{"compound": "O vacancy near the interface between monoclinic HfO2(001) and amorphous SiO2, HfO2 on top", "system": "0.2 Å into the monoclinic HfO2 from interface 1, at a site bonded to 2 Hf + 1 Si", "method": "r2SCAN", "remark": "one site in one model; a metastable level in HSE06; the same calculation in HSE06 missed its lab check", "trap level Et(+1/0) above EV of monoclinic HfO2 [eV]": 1.97}